{"formula": "bare Cu(110)", "case": "reaction Ru(tmm)(CO)3 → Ru(tmm)(CO)2* + CO* (Ru(tmm)(CO)3 = tricarbonyl(trimethylenemethane)ruthenium) at a full inhibitor layer of aniline (bound by aniline → C6H6N* + ½ H2; 3.7 per nm²), less one molecule per cell,, 1.08 nm² cell", "xc": "optB88-vdW//r²SCAN+rVV10", "remark": "not checked against measurements; the inhibitors move aside, over an unknown barrier; the top may be a constrained point on the way into the layer", "transition-state energy referenced to the reactants at infinite separation [eV]": 0.17, "activation barrier from the adsorbed state [eV]": 1.02, "transition-state destabilization by the inhibitor (positive if raised), inhibited minus uninhibited surface at their respective best sites [eV]": 1.39}
{"formula": "bare (110) face of tungsten", "case": "reaction Hf(NMe2)4 → Hf(NMe2)3* + NMe2* (Hf(NMe2)4 = tetrakis(dimethylamido)hafnium) at a full inhibitor layer of phenylphosphonic acid (bound by PhPO3H2 → PC6H6O3* + ½ H2; 2.0 per nm²), slab cell with a surface area of 1.48 nm²", "xc": "optB88-vdW//r²SCAN+rVV10", "remark": "not checked against measurements; from a constrained structure, not a true saddle", "transition-state energy referenced to the reactants at infinite separation [eV]": 1.41, "activation barrier from the adsorbed state [eV]": 2.53, "transition-state destabilization by the inhibitor (positive if raised), inhibited minus uninhibited surface at their respective best sites [eV]": 4.37}
{"formula": "bare Ru(0001)", "case": "reaction Ru(tmm)(CO)3 → C7H5O3Ru* + H* (by C-H scission; Ru(tmm)(CO)3 = tricarbonyl(trimethylenemethane)ruthenium) at a full inhibitor layer of butylsilane (bound by SiH3(nBu) → SiC4H10* + H2; 6.3 per nm²), less one molecule per cell,, 1.57 nm² cell", "xc": "optB88-vdW//r²SCAN+rVV10", "remark": "not checked against measurements; from a constrained structure, not a true saddle; the inhibitors move aside, over an unknown barrier; the reference layer relaxed to a lower form", "transition-state energy referenced to the reactants at infinite separation [eV]": 4.77, "activation barrier from the adsorbed state [eV]": 5.34, "transition-state destabilization by the inhibitor (positive if raised), inhibited minus uninhibited surface at their respective best sites [eV]": 7.49}
{"formula": "amorphous SiO2 film surface with an areal OH density of 4.1/nm²", "case": "reaction O-[C5H10F3Si]* + Ru(EtCp)2 → O-Ru(EtCp)* + [C5H10F3Si]EtCp (Ru(EtCp)2 = bis(ethylcyclopentadienyl)ruthenium) at a full inhibitor layer of (dimethylamino)dimethyl(3,3,3-trifluoropropyl)silane (bound by SiMe2(C2H4CF3)(NMe2) + H* → SiC5H10F3* + C2H7N; 2.1 per nm²), slab cell with a surface area of 1.45 nm²", "xc": "r²SCAN+rVV10", "remark": "not checked against measurements; a higher saddle may lie on the way; one patch of a glass that a learned potential made; the slab has a lower form", "transition-state energy referenced to the reactants at infinite separation [eV]": 2.74, "activation barrier from the adsorbed state [eV]": 3.55}
{"formula": "hydroxylated h-La2O3(0001) with 10.0 OH nm⁻²", "case": "reaction O-H* + Ru(EtCp)2 → O-Ru(EtCp)* + EtCpH (Ru(EtCp)2 = bis(ethylcyclopentadienyl)ruthenium) at a full inhibitor layer of aniline (bound by aniline + OH* → C6H6N* + H2O; 3.3 per nm²), less one molecule per cell,, slab cell with a surface area of 1.20 nm²", "xc": "HSE06-D3(BJ)//r²SCAN+rVV10", "remark": "not checked against measurements; the slab has a lower form; the surface has many forms, and lower ones may exist", "transition-state energy referenced to the reactants at infinite separation [eV]": 1.98, "activation barrier from the adsorbed state [eV]": 3.04, "transition-state destabilization by the inhibitor (positive if raised), inhibited minus uninhibited surface at their respective best sites [eV]": 0.65}
{"formula": "bare TiN(100)", "case": "reaction [C11H19O2]* + Mo(CO)6 → [C11H19O2]Mo(CO)5* + CO at a full inhibitor layer of 2,2,6,6-tetramethyl-3,5-heptanedione (enol) (bound by Hthd → C11H19O2* + ½ H2; 1.7 per nm²), 1.78 nm² cell", "xc": "optB88-vdW//r²SCAN+rVV10", "remark": "not checked against measurements; from a constrained structure, not a true saddle", "transition-state energy referenced to the reactants at infinite separation [eV]": 1.80}
{"formula": "amorphous HfO2 film surface with an areal OH density of 6.7/nm²", "case": "reaction O-H* + HfCl4 → O-HfCl3* + HCl at a full inhibitor layer of methanethiol (bound by MeSH + OH* → CH3S* + H2O; 3.3 per nm²), less one molecule per cell,, slab cell with a surface area of 1.19 nm²", "xc": "HSE06-D3(BJ)//r²SCAN+rVV10", "remark": "not checked against measurements; from a constrained structure, not a true saddle; one patch of a glass that a learned potential made", "transition-state energy referenced to the reactants at infinite separation [eV]": -0.82, "transition-state destabilization by the inhibitor (positive if raised), inhibited minus uninhibited surface at their respective best sites [eV]": 0.95}
{"formula": "Mo(110) with a (2×1) array of threefold-coordinated O adatoms at a coverage of 0.5 ML", "case": "reaction MoO2Cl2 → MoO2Cl* + Cl*, slab cell with a surface area of 1.12 nm²", "xc": "RPBE//r²SCAN+rVV10", "remark": "r2SCAN+rVV10 missed its lab check on barriers; a lower path may exist; its electronic state is in doubt; other bonds change too; the path was followed in a higher electronic state", "transition-state energy referenced to the reactants at infinite separation [eV]": -0.02}
{"formula": "model native oxide of W: a-WO3, 4.1 OH nm⁻²", "case": "reaction O-H* + MoO2Cl2 → O-MoO2Cl* + HCl at a full inhibitor layer of trimethoxy(propyl)silane (bound by Si(nPr)(OMe)3 + H* → SiC5H13O2* + CH4O; 2.0 per nm²), less one molecule per cell,, slab cell with a surface area of 1.46 nm²", "xc": "ωB97M-V//r²SCAN+rVV10", "remark": "not checked against measurements; from a constrained structure, not a true saddle; one patch of a glass that a learned potential made", "transition-state energy referenced to the reactants at infinite separation [eV]": -0.14, "activation barrier from the adsorbed state [eV]": 0.51, "transition-state destabilization by the inhibitor (positive if raised), inhibited minus uninhibited surface at their respective best sites [eV]": 0.07}
{"formula": "disordered RuO2 layer on Ru(0001), with 3.8 OH per nm² (a model of ruthenium's native oxide)", "case": "reaction O-H* + MoO2Br2 → O-MoO2Br* + HBr, 1.57 nm² cell", "xc": "rev-vdW-DF2//r²SCAN+rVV10", "remark": "r2SCAN+rVV10 missed its lab check on barriers; its electronic state is in doubt; one patch of a glass that a learned potential made", "transition-state energy referenced to the reactants at infinite separation [eV]": -0.85}
{"formula": "β-Si3N4(0001) with 6.0 OH and 6.0 NH per nm², carrying the product of Ru(chd)(CO)3 → Ru(chd)(CO)2* + CO", "case": "reaction Ru(chd)(CO)2* + H2 → RuH(CO)2(chd·H)* (and then RuC8H10O2 leaves to the gas), slab cell with a surface area of 1.50 nm²", "xc": "r²SCAN+rVV10", "remark": "not checked against measurements; a higher saddle may lie on the way; a lower path may exist; an unconfirmed saddle; the reference surface relaxed to a lower form; the saddle may be that of another motion; the slab has a lower form", "transition-state energy referenced to the reactants at infinite separation [eV]": 0.82}
{"formula": "bare (111) face of platinum", "case": "reaction MoO2Cl2 → MoO2Cl* + Cl* at a full inhibitor layer of butylphosphonic acid (bound by BuPO3H2 → PC4H10O3* + ½ H2; 4.8 per nm²), slab cell with a surface area of 1.67 nm²", "xc": "optB88-vdW//r²SCAN+rVV10", "remark": "not checked against measurements; from a constrained structure, not a true saddle; the top may be a constrained point on the way into the layer", "transition-state energy referenced to the reactants at infinite separation [eV]": 0.94, "transition-state destabilization by the inhibitor (positive if raised), inhibited minus uninhibited surface at their respective best sites [eV]": 2.05}